Calculated properties

According to B3LYP-D4/C-PCM, the fourth transition state in the aqueous cleavage of the Si-N bond of Si(SiH3)(NH2)2-NHSiH3 (a cluster model of silicon-rich nitride) by HF2⁻ (3 further explicit waters, etchant at 1 mol/L, associative path; at this point: H transfer) has a Si–N_LG distance (LG: leaving group) of 2.085 Å and a magnitude of the imaginary vibrational frequency of 951 cm-1.
According to ωB97X-D3(BJ), the transition state of the gas-phase reaction Hf(N(CH3)2)4 + cyclo[NHSiH2NHSiH2] → Hf(NHSiH2NHSiH2N(CH3)2)(N(CH3)2)3 (singlet path, step 2 of 2; second reactant: a molecular model of a silazane ring of two Si; surface modeled: silicon nitride) has a Si–N separation for the bond created by the reaction of 1.97 Å and a Mayer bond order (MBO) of the Si–N bond created during the reaction of 0.62.
At the B3LYP-D4/C-PCM level, the third intermediate in the aqueous cleavage of the Si-N bond of Si(NH2)2(OH)-NHSiH3 (a cluster model of silicon nitride) by HF2⁻ (3 further explicit waters, etchant at 1 mol/L, associative path; at this point: adduct) shows a Si–N_LG distance (LG: leaving group) of 2.006 Å, a Si–F distance to the incoming group of 1.719 Å and an angle between the newly bound group and the leaving group at the reaction center of 177 °.
At the B3LYP-D4/C-PCM level, the third transition state in the aqueous cleavage of the Si-N bond of Si(NHSiH3)3-NH2 (a cluster model of silicon nitride) by HF with HCl (3 further explicit waters, etchant at 1 mol/L, its parts already together, associative path; at this point: Si-N breaks) shows a Si–N_LG distance (LG: leaving group) of 2.778 Å and a magnitude of the imaginary vibrational frequency of 77 cm-1.
At the B3LYP-D4/C-PCM level, the second transition state in the aqueous cleavage of the Si-N bond of Si(NHSiH3)2F-NHSiH3 (a cluster model of silicon nitride) by HF (3 further explicit waters, etchant at 1 mol/L, associative path; at this point: H transfer) shows a Si–N_LG distance (LG: leaving group) of 1.805 Å and a magnitude of the imaginary vibrational frequency of 506 cm-1.
At the B3LYP-D4/C-PCM level, the fourth transition state in the aqueous cleavage of the Si-N bond of Si(NH2)2F-NHSiH3 (a cluster model of silicon nitride) by water (helped by H3PO4) (3 further explicit waters, etchant at 1 mol/L, associative path; at this point: 2 H transfers) shows a Si–N_LG distance (LG: leaving group) of 1.820 Å and a magnitude of the imaginary vibrational frequency of 209 cm-1.
According to B3LYP-D4/C-PCM, the second transition state in the aqueous cleavage of the Si-N bond of SiF3-N(SiH3)2 (a cluster model of silicon nitride) by HF with H3O⁺ (3 further explicit waters, etchant at 1 mol/L, its parts already together, associative path; at this point: H transfer) has a Si–N_LG distance (LG: leaving group) of 1.801 Å and a magnitude of the imaginary vibrational frequency of 1033 cm-1.
At the B3LYP-D4/C-PCM level, the second intermediate in the aqueous cleavage of the Si-N bond of Si(NH2)(OH)2-NHSiH3 (a cluster model of silicon nitride) by water (3 further explicit waters, in pure water, associative path; at this point: adduct) shows a Si–N_LG distance (LG: leaving group) of 1.964 Å.
At the B3LYP-D4/C-PCM level, the second intermediate in the aqueous cleavage of the Si-N bond of SiF2-NH in the ring SiF2NH(SiH2NH)2 (a cluster model of silicon nitride) by acid hydrolysis with H3O⁺ (3 further explicit waters, etchant at 1 mol/L, associative path; at this point: adduct) shows a Si–N_LG distance (LG: leaving group) of 1.743 Å, a Si–O distance to the incoming group of 1.687 Å and an angle between the newly bound group and the leaving group at the reaction center of 124 °.
According to B3LYP-D4/C-PCM, the first TS along the Si-N cleavage path for attack of H3PO4 on the silicon nitride model cluster Si(OH)3-NH2 (solvent: water) (1 further explicit water, etchant at 1 mol/L, associative path; at this point: Si-O forms) has a Si–N_LG distance (LG: leaving group) of 1.841 Å, a magnitude of the imaginary vibrational frequency of 67 cm-1, a forming Si–O bond distance of 2.742 Å and an entering group–reaction centre–leaving group angle of 169 °.
At the B3LYP-D4/C-PCM level, the intermediate in the aqueous cleavage of the Si-N bond of Si(NHSiH3)(OH)2-NHSiH3 (a cluster model of silicon nitride) by H3PO4 (3 further explicit waters, etchant at 1 mol/L, associative path; at this point: adduct) shows a Si–N_LG distance (LG: leaving group) of 1.995 Å.
At the B3LYP-D4/C-PCM level, the fifth transition state in the aqueous cleavage of the Si-N bond of Si(NH2)2(OH)-NHSiH3 (a cluster model of silicon nitride) by water (helped by H2PO4⁻) (3 further explicit waters, etchant at 1 mol/L, associative path; at this point: Si-O breaks) shows a Si–N_LG distance (LG: leaving group) of 1.725 Å and a magnitude of the imaginary vibrational frequency of 40 cm-1.